Simulation summary

With AM05, we obtain for Ca3La3AlGa2Si3 (space group C2) a density of states within about 0.4 eV of the Fermi energy of 0.570 states/eV per atom. Calculations on Hg2Br3I (space group Cm, monoclinic) (at p = 1 GPa) with r²SCAN+D3(BJ) yield an atomic volume of 31.8 A^3/atom. Calculations on Ti3Li (space group P4/mmm, tetragonal) with LDA (remark: doubtful: it includes the strain energy of another functional's geometry) yield a formation energy per atom of 0.17 eV atom⁻¹. Calculations on K2ZrBr5I (space group I4mm, tetragonal) with r²SCAN yield a formation energy per atom of -1.87 eV atom⁻¹. Calculations on BaSr5Si2O10 (space group Fmm2, orthorhombic) (-3.6% biaxial strain in (001), no Poisson relaxation) with GW (G0W0@r²SCAN) yield a theoretical minimum vertical band gap of 5.869 eV. Calculations on BeHgGeS4 (space group I-4, tetragonal) with GGA-PBEsol yield an electron effective mass of 0.19 mₑ. Calculations on CoV2S6 (space group C2/m, monoclinic) (lattice parameters set to MnV2S6 values) with rVV10 yield a magnetization M of 0.08 μB per atom. With r²SCAN, we obtain for Mg2PbSiAs4 (space group I-4, tetragonal) a theoretical minimum vertical band gap of 0.972 eV. With MACE-MPA-0 (machine-learned potential), we obtain for MgAg4Zn2Ga (space group P4/mmm) (remark: doubtful: it relaxed to a cell whose proportions differ from the given one's by over 8%) a lowest zone-centre optic mode frequency (negative when imaginary) of 30.47 cm-1. With HISS+SOC, we obtain for InAlAsSb (space group Pmm2, orthorhombic) (+2.4% [010] uniaxial strain, lateral dimensions fixed) a theoretical electronic band gap of 0.93 eV. Calculations on TaCo (space group Cmcm) with BEEF-vdW yield a density of states within about 0.2 eV of the Fermi energy of 0.572 states/eV per atom and a mean magnitude of the group velocity on the Fermi surface of 2.570 10⁵ m/s. Calculations on InB4NSb4 (space group R3m, rhombohedral) with PET-MAD-S 1.6 (machine-learned potential) yield a formation energy per atom of 0.19 eV atom⁻¹. Calculations on LuH2I (space group R-3m, rhombohedral) with DD-r²SCANH yield a theoretical minimum vertical band gap of 3.296 eV. Calculations on RuCo3Al4 (space group P4/mmm, tetragonal) with PET-OMat-S (machine-learned potential) yield a formation energy per atom of -0.61 eV atom⁻¹. Calculations on Ag8B3C (space group Pm-3m) with HSE yield a theoretical electronic band gap of 0.00 eV. With mBEEF, we obtain for MgTiF6 (space group Fm-3m, cubic) an atomic volume of 14.2 A^3/atom.